Mn6AuInC2 (space group P4/mmm, #123)
functional: DFT (PBE)
net magnetic moment: 1.4 μB/atom

3R-WS2 (space group R3m, #160), ε_biax = +2% in the (10-10) plane
functional: PBE+D3(BJ)
lowest optical phonon at the zone centre (negative if imaginary): 289.8 cm⁻¹

α-PbO2
functional: DFT (PBEsol)
longest distance from Pb to its first shell of neighbours: 2.242 Å

SnGe3 (space group P3m1), +1.6% biaxial strain in the (0001) plane, other dimensions held
functional: DFT (PBEsol)
mean distance to the nearest neighbour: 2.536 Å
shortest distance from Sn to its first shell of neighbours: 2.616 Å
longest distance from Sn to its first shell of neighbours: 2.668 Å